DFT results

compound; system; method; remark; result
amorphous In-Zn-O with In:Zn = 1:2; "Zn atom (bonded to 4 O; 3.17 Å from the defect) at interstitial H (charge -1; as H on metal; nearest metals Zn at 1.9 Å, In at 1.9 Å, Zn at 1.9 Å, Zn at 3.2 Å and Zn at 3.2 Å)"; r2SCAN meta-GGA; "such values missed their lab check; a learned potential made the glass; usually not the lowest form at this charge; includes a lasting rearrangement of the glass"; "C_Q(⁶⁷Zn) 19.1 MHz; electric field gradient asymmetry parameter 0.68"
amorphous Ga-Zn-O with Ga:Zn = 1:5; "Zn atom (bonded to 5 O; 3.54 Å from the defect) at interstitial H (charge +1; as a hydroxyl; nearest metals Zn at 2.4 Å, Zn at 2.5 Å, Zn at 2.5 Å, Zn at 2.6 Å and Zn at 2.8 Å)"; HSE06 on r²SCAN geometries; "such values missed their lab check; a learned potential made the glass; includes a lasting rearrangement of the glass; the sign means little, as η is near 1"; C_Q(⁶⁷Zn) -14.8 MHz
amorphous Ga-Zn-O with Ga:Zn = 1:2; "Zn atom (bonded to 4 O; 3.60 Å from the defect) at an O vacancy with one H 3.9 Å away (charge -1; as H on metal; the missing O was bonded to 1 Ga and 3 Zn; the metals nearest to the vacant site are Zn at 1.5 Å, Zn at 1.6 Å, Zn at 1.8 Å, Zn at 2.0 Å and Zn at 3.3 Å)"; LAK on r²SCAN geometries; "such values missed their lab check; a learned potential made the glass; metals trap two of the electrons, and in HSE06 such forms are almost never as stable as charge +1"; C_Q(⁶⁷Zn) -22.4 MHz
amorphous Ga-Zn-O with Ga:Zn = 1:1; "Zn atom (bonded to 5 O; 2.65 Å from the defect) at interstitial H (charge +1; as a hydroxyl; nearest metals Zn at 2.3 Å, Ga at 2.6 Å, Ga at 2.6 Å, Zn at 2.6 Å and Zn at 2.7 Å)"; r2SCAN meta-GGA; "such values missed their lab check; a learned potential made the glass"; "C_Q(⁶⁷Zn) 13.1 MHz; electric field gradient asymmetry parameter 0.81"
amorphous Ga-Zn-O with Ga:Zn = 2:1; Zn atom (bonded to 4 O at 1.93 to 2.00 Å), quenched structure 3, no defects; HSE06 on r²SCAN geometries; "such values missed their lab check; a learned potential made the glass"; C_Q(⁶⁷Zn) -12.1 MHz
amorphous In-Zn oxide (In:Zn = 1:5); "Zn atom (bonded to 4 O; to 5 O without the defect; 3.73 Å from the defect) at interstitial H (charge -1; as H on metal; nearest metals Zn at 1.6 Å, Zn at 1.6 Å, Zn at 2.6 Å, Zn at 2.7 Å and Zn at 2.9 Å)"; r2SCAN meta-GGA; "such values missed their lab check; a learned potential made the glass; the structure isn't a minimum in HSE06; usually not the lowest form at this charge; includes a lasting rearrangement of the glass"; "C_Q(⁶⁷Zn) -20.1 MHz; electric field gradient asymmetry parameter 0.79"
amorphous 2:1:3 indium-gallium-zinc oxide; "Zn atom (bonded to 4 O; to 5 O without the defect; 3.76 Å from the defect) at interstitial H (charge -1; as H on metal; nearest metals Zn at 1.6 Å, Zn at 1.7 Å, Zn at 2.8 Å, Zn at 2.8 Å and Ga at 3.0 Å)"; HSE06 on r²SCAN geometries; "such values missed their lab check; a learned potential made the glass; usually not the lowest form at this charge"; C_Q(⁶⁷Zn) -34.6 MHz